r2SCAN meta-GGA run on Al7InN8 [#8], calcium on the aluminum site, ordered alloy, Wyckoff position 2a, coordinated by 4 N at an average distance of 1.91 Å finished: Q_Bader(Ca), q = -1 = 1.42 e
r2SCAN meta-GGA run on 3C-SiC [F-43m], Ca on Si's site finished: Q_Bader(Ca), q = +1 = 1.37 e, Q_Bader(Ca), q = 0 = 1.34 e, Q_Bader(Ca), q = -1 = 1.32 e, Q_Bader(Ca), q = -2 = 1.32 e
r²SCAN+rVV10 run on CaF2(111), top Ca atom (originally bonded to 7 F) carrying 1 acac (the surface has 1 F fewer), cell area 1.52 nm² finished: net Bader charge on the Ca atom = 1.69 e, total Bader charge of the ligands = -0.84 e, Δz(Ca), outward positive = -0.01 Å, shortest Ca–surface bond length = 2.30 Å, number of bonds still linking the Ca atom to the surface = 6